formula  symmetry  case  method  result
A15 Ta3Au  Pm-3n  Zn substituting for Au, 1 in 8  r²SCAN  density of states within about 0.4 eV of the Fermi level 0.988 states/eV per atom
rhombohedral CuMn₂GeO₆  R3, No. 146  -  optPBE-vdW  density of states within about 0.4 eV of the Fermi level 0.490 states/eV per atom; spin polarisation near the Fermi level 68.83 %; largest spin moment on one atom 3.822 μB
Co3NiAl4  P4/mmm  -  HSE06  density of states within about 0.4 eV of the Fermi level 0.217 states/eV per atom; spin polarisation near the Fermi level -10.55 %; largest spin moment on one atom 1.114 μB
Cu2MnGaSe4  I-42m  neutral Ga vacancy, 32-atom cell  PBEsol  density of states within about 0.4 eV of the Fermi level 0.423 states/eV per atom; spin polarisation near the Fermi level 59.62 %; net spin moment of the cell 13 μB; largest spin moment on one atom 3.829 μB
rhombohedral ZrNb₂Fe₉  R3̄m, No. 166  neutral N in an interstitial position, 36-atom cell  r²SCAN  density of states within about 0.4 eV of the Fermi level 0.769 states/eV per atom; spin polarisation near the Fermi level -10.03 %; net spin moment of the cell 50.3 μB; largest spin moment on one atom 2.460 μB
γ′-TaCo₃  -  -  vdW-DF3-opt1  density of states within about 0.4 eV of the Fermi level 1.116 states/eV per atom
NbAu2  P6/mmm  Pb substituting for Nb, 1 in 9  HSE06  density of states within about 0.4 eV of the Fermi level 0.369 states/eV per atom
rhombohedral Ti₂Hf₂MoC₅  R3̄m, No. 166  Zr replacing Hf, 1 in 8  vdW-DF3-opt1  density of states within about 0.4 eV of the Fermi level 0.255 states/eV per atom
orthorhombic NbVNi  Amm2, No. 38  Ta replacing vanadium (site 1 of 3), 1 in 12  HSE06  density of states within about 0.4 eV of the Fermi level 0.728 states/eV per atom
tetragonal Ti₂Au  I4/mmm, No. 139  neutral Ti vacancy defect, 27-atom cell  HSE06  density of states within about 0.4 eV of the Fermi level 0.557 states/eV per atom
hexagonal Sc₄SbS₃  P6₃/mmc, No. 194  -  r2SCAN+D3(BJ)-ATM  density of states within about 0.4 eV of the Fermi level 0.464 states/eV per atom
rhombohedral Hf₅Al₂N₃  R3̄m, No. 166  neutral Al vacancy defect, 40-atom cell  PBEsol  density of states within about 0.4 eV of the Fermi level 0.437 states/eV per atom
trigonal CaCu₆Sb₄  P3, No. 143  neutral Cu vacancy defect (10-fold site), 33-atom cell  LDA  density of states within about 0.4 eV of the Fermi level 0.374 states/eV per atom
Nb2W2Se7Te  P1  I substituting for Se (site 3 of 7), 1 in 14  rVV10  density of states within about 0.4 eV of the Fermi level 0.451 states/eV per atom
Ti3S2SeTe3  R3  -  r2SCAN+D3(BJ)  density of states within about 0.4 eV of the Fermi level 0.460 states/eV per atom
Sr2PtCu3Ge4  C222  Al substituting for Ge (site 3 of 3), 1 in 12  HSEsol  density of states within about 0.4 eV of the Fermi level 0.325 states/eV per atom